Within HSE, Ag2Zn2AlGaS6 (P1) is found to have a calculated electronic band gap of 2.1 eV.
monoclinic Hf1 O3 Sr1 (C2/m) was studied in r2SCAN+D3(BJ)-ATM, where its calculated electronic band gap equals 4.3 eV. When Hf1 O3 Sr1 (cubic perovskite, Pm-3m) is measured, the band gap is 6.1 eV.
Nb3TiC2N2 (Pmm2) (on the lattice of Nb3VC2N2) was studied in r²SCAN, where its calculated electronic band gap equals 0.0 eV.
Within HSE, HfTiN2 (I41/amd) is found to have a calculated electronic band gap of 0.0 eV.